crystal & case & method & remark & result \\
\hline
TiAlN$_2$(001) [rock salt (100)] covered by Pb(111) & - & r²SCAN+rVV10 & - & work of separation 1.23 J/m2; shortest interfacial contact distance 2.92 angstrom; junction contact potential 2.18 eV \\
P4/mmm TiAl(101) on F-43m BeS(110) & - & r²SCAN+rVV10 & - & shortest interfacial contact distance 2.42 angstrom; interfacial dipole shift 0.23 eV \\
TiIr$_3$(111) on BeO(0001)A & - & r²SCAN+rVV10 with HSE06 band edges & this method failed a lab check: a barrier's change between two metals on one substrate & E$_c$ − E$_F$ at the interface 4.76 eV; E$_F$ − E$_v$ at the interface 4.84 eV \\
B in place of Si at the interface of SiO2 on Si(001), model with a dimer & 1.69×10¹⁴ per cm² & HSE06 hybrid DFT & includes band bending; an idealized interface; this method failed its lab check & upward shift of the SiO$_2$ band edges relative to silicon caused by the dopant 0.63 eV \\
Hg impurity in Ag & - & r2SCAN meta-GGA & - & SFE change per unit solute content -0.766 mJ/m² per at.%; stacking-fault energy γ$_{SF}$ of the unalloyed metal 18.212 mJ/m²; misfit volume ΔV 4.005 Å3 \\
Ni3Sn4 on ZnO(10-10) & - & r²SCAN with HSE06 band edges & this method failed its lab check & E$_c$ − E$_F$ at the interface 0.08 eV; E$_F$ − E$_v$ at the interface 2.41 eV \\
Ag(001) on a ZnWO$_4$(010) (wolframite type) substrate & - & r²SCAN+rVV10 & - & film–substrate separation 2.23 angstrom \\
a-HfO$_2$ with an In$_3$Si overlayer & - & r2SCAN meta-GGA & a learned potential made the glass & Φ$_m$,vac (separated metal slab) 4.047 eV; rigid work of separation 0.621 J/m2 \\